Calculated properties

Crystal; Case; Method; Remark; Substitutional-solute segregation energy to the TiSi₂ fracture surface from bulk TiSi₂ (negative for favorable segregation) [eV]
As substituting for Si at the coincidence interface of C54 TiSi2(001) with Ta-terminated WC-type TaN(0001); one solute atom per 1.38 nm², matched at 7:19 surface cells, rotated by 4.2°, TaN strained by -1.2% and -1.8%, with a the shortest axis and c the longest; r2SCAN meta-GGA; "not checked against measurements; an idealized interface, with no sites tried inside the TaN; the host has moments that may be an artifact; the conductor would break within itself first"; -0.88